Calculated properties

crystal, space group, theory, remark, E_f [eV/atom]
HfRu2Si2, #139, PET-OMat-S (machine-learned potential), -, -0.71
Sr2BaAl, #99, HSE06, -, -0.06
ZrTiPd, #129, rev-vdW-DF2, -, -0.46
Co2B, #140, RPA@PBEsol, doubtful: it includes the strain energy of another functional's geometry, -0.16
LiRuBr6, R-3, SevenNet-l3i5 (machine-learned potential), not the ground state, -0.56
ordered HgSn0.5Ge0.5P2, #82, PET-OMat-S (machine-learned potential), -, 0.03
BaAgGe3, I4mm, MS1, -, -0.39
Sr2Ag4AlPbGe2, C2, PBEsol, -, -0.31